First-principles data

## SiO2 [P6222], -2% biaxial strain in the (10-10) plane
non-SCC DFTB (tight binding) results
energy relative to the unstrained cell: 7.086 meV/atom
mean in-plane stress, positive in tension: -4.374 GPa

## ordered Sn<sub>0.25</sub>Ge<sub>0.125</sub>Si<sub>0.625</sub> [R3m, no. 160], biaxial ε<sub>∥</sub> = -1%, (100) plane
GFN1-xTB (tight binding) results
energy relative to the unstrained cell: 1.994 meV/atom
mean in-plane stress, positive in tension: -1.291 GPa

## RuNiSi<sub>4</sub> [P4/mmm, no. 123], biaxial ε<sub>∥</sub> = -1.5%, (110) plane
SevenNet-l3i5 (machine-learned potential) results
remark: doubtful: it relaxed to a cell whose proportions differ from the given one's by over 8%
energy relative to the unstrained cell: 1.794 meV/atom
mean in-plane stress, positive in tension: -1.213 GPa

## Hg<sub>5</sub>S<sub>3</sub>SeTe [R3m, no. 160], biaxial ε<sub>∥</sub> = -1.5%, (0001) plane
GGA-PBEsol results
energy relative to the unstrained cell: 3.452 meV/atom
mean in-plane stress, positive in tension: -1.291 GPa

## Ag<sub>2</sub>AlInTe<sub>4</sub> [I-4, no. 82], biaxial ε<sub>∥</sub> = -1.6%, (001) plane
PET-MAD-S 1.6 (machine-learned potential) results
energy relative to the unstrained cell: 2.027 meV/atom
mean in-plane stress, positive in tension: -0.638 GPa

## W3MoS3Se5 [Cm], -1.6% biaxial strain in the (100) plane
PBE+D3(BJ) results
energy relative to the unstrained cell: 8.112 meV/atom
mean in-plane stress, positive in tension: -4.300 GPa

## IrNi<sub>3</sub>Ge<sub>2</sub>Si<sub>2</sub> [Pm, no. 6], biaxial ε<sub>∥</sub> = +1%, (001) plane
PET-OMat-S (machine-learned potential) results
energy relative to the unstrained cell: 1.839 meV/atom
mean in-plane stress, positive in tension: 2.141 GPa

## CsCl-type cesium auride, ε_[001] = -2.4%, uniaxial
SevenNet-l3i5+D3(BJ) (machine-learned potential) results
energy relative to the unstrained cell: 1.304 meV/atom
uniaxial stress, positive in tension: -0.454 GPa

## willemite-II Si3N4 [I-43d], +3% uniaxial strain along [001]
PBE+D3(BJ) results
energy relative to the unstrained cell: 6.214 meV/atom
uniaxial stress, positive in tension: 7.029 GPa

## Li<sub>2</sub>TaNbO<sub>6</sub> [R3, no. 146], uniaxial [0001] strain of +3%, laterally clamped
PET-OMAD-S (machine-learned potential) results
energy relative to the unstrained cell: 7.040 meV/atom
uniaxial stress, positive in tension: 6.967 GPa

## ordered Mg<sub>0.4</sub>Zn<sub>0.6</sub>O [Cm, no. 8], biaxial ε<sub>∥</sub> = -2.4%, (001) plane
r²SCAN results
energy relative to the unstrained cell: 6.670 meV/atom
mean in-plane stress, positive in tension: -3.745 GPa

## SmB₅P [P4mm], ε_[001] = +3.6%, uniaxial
SevenNet-0 (machine-learned potential) results
energy relative to the unstrained cell: 1.802 meV/atom
uniaxial stress, positive in tension: 1.809 GPa

## ordered Hf<sub>0.25</sub>Ti<sub>0.75</sub>Si [Pm, no. 6], ε_[001] = -2.4%, uniaxial
MACE-MPA-0 (machine-learned potential) results
energy relative to the unstrained cell: 3.985 meV/atom
uniaxial stress, positive in tension: -3.466 GPa

## alpha-tin, ε_[001] = -0.8%, uniaxial
PET-OMAD-S (machine-learned potential) results
energy relative to the unstrained cell: 0.254 meV/atom
uniaxial stress, positive in tension: -0.283 GPa

## tetragonal hafnium oxide, biaxial ε<sub>∥</sub> = +1%, (001) plane
GGA-PBE results
energy relative to the unstrained cell: 3.688 meV/atom
mean in-plane stress, positive in tension: 5.531 GPa

## HgMg2SeTe2 [P3m1], +2.4% biaxial strain in the (0001) plane
PET-OMAD-S+D3(BJ) (machine-learned potential) results
energy relative to the unstrained cell: 7.247 meV/atom
mean in-plane stress, positive in tension: 1.678 GPa

## In7AlN8 [Pm], -1% biaxial strain in the (001) plane
PET-OMAD-S (machine-learned potential) results
energy relative to the unstrained cell: 2.431 meV/atom
mean in-plane stress, positive in tension: -2.630 GPa

## InGa6Sb7 [Imm2], +1.5% uniaxial strain along [010], other dimensions held
MACE-MPA-0 (machine-learned potential) results
energy relative to the unstrained cell: 1.821 meV/atom
uniaxial stress, positive in tension: 1.252 GPa

## ZnBi<sub>2</sub>O<sub>6</sub> [P4<sub>2</sub>/mnm, no. 136], biaxial ε<sub>∥</sub> = +1%, (001) plane
GGA-PBE results
energy relative to the unstrained cell: 1.131 meV/atom
mean in-plane stress, positive in tension: 1.603 GPa

## NiFe [Cm, no. 8], biaxial ε<sub>∥</sub> = +2%, (001) plane
PET-OMat-S (machine-learned potential) results
energy relative to the unstrained cell: 5.828 meV/atom
mean in-plane stress, positive in tension: 4.010 GPa

## K3Cu3As2 [R-3m], -3% biaxial strain in the (0001) plane
SevenNet-0 (machine-learned potential) results
energy relative to the unstrained cell: 5.196 meV/atom
mean in-plane stress, positive in tension: -1.150 GPa

## ordered In<sub>0.5</sub>Al<sub>0.5</sub>Sb [P3m1, no. 156], ε_[11-20] = -1%, uniaxial
PET-OMAD-S (machine-learned potential) results
energy relative to the unstrained cell: 0.629 meV/atom
uniaxial stress, positive in tension: -0.617 GPa

## Pd<sub>3</sub>IrPt<sub>2</sub>Ge<sub>3</sub> [Pm, no. 6], biaxial ε<sub>∥</sub> = -1.5%, (010) plane
r²SCAN results
remark: doubtful
energy relative to the unstrained cell: 4.524 meV/atom

## PbGe5 [C2/m], +3% uniaxial strain along [100], other dimensions held
GGA-PBE results
remark: doubtful
energy relative to the unstrained cell: 6.545 meV/atom

## BaCaSb<sub>4</sub>O<sub>12</sub> [P-31m, no. 162], +1.6% biaxial (0001) strain at constant perpendicular cell length
MACE-MPA-0+D3(BJ) (machine-learned potential) results
energy relative to the unstrained cell: 7.573 meV/atom
mean in-plane stress, positive in tension: 4.982 GPa

## hydrogen [I4/mmm, no. 139], ε_[001] = -2.4%, uniaxial
PET-MAD-S 1.6+D3(BJ) (machine-learned potential) results
energy relative to the unstrained cell: 0.025 meV/atom
uniaxial stress, positive in tension: -0.044 GPa

## Ga2AlPAs2 [I-4m2], -2.4% biaxial strain in the (100) plane
GFN1-xTB (tight binding) results
energy relative to the unstrained cell: 10.32 meV/atom
mean in-plane stress, positive in tension: -3.092 GPa

## Ga<sub>5</sub>AlP<sub>6</sub> [C222, no. 21], biaxial ε<sub>∥</sub> = -1.2%, (001) plane
PET-OMAD-S (machine-learned potential) results
energy relative to the unstrained cell: 2.286 meV/atom
mean in-plane stress, positive in tension: -1.509 GPa

## In2AsP [P-4m2], -2% uniaxial strain along [001]
GFN1-xTB (tight binding) results
energy relative to the unstrained cell: 1.199 meV/atom
uniaxial stress, positive in tension: -0.698 GPa

## PbSiGe2 [Pmm2], +3% uniaxial strain along [100]
GGA-PBE results
energy relative to the unstrained cell: 5.312 meV/atom
uniaxial stress, positive in tension: 2.049 GPa

## MnFePtNi<sub>5</sub> [P4/mmm, no. 123], biaxial ε<sub>∥</sub> = -1.5%, (100) plane
MACE-MPA-0 (machine-learned potential) results
energy relative to the unstrained cell: 4.880 meV/atom
mean in-plane stress, positive in tension: -4.497 GPa

## zinc-blende SiGe [F-43m], +1% biaxial strain in the (001) plane, other dimensions held
GGA-PBE results
energy relative to the unstrained cell: 2.358 meV/atom
mean in-plane stress, positive in tension: 1.678 GPa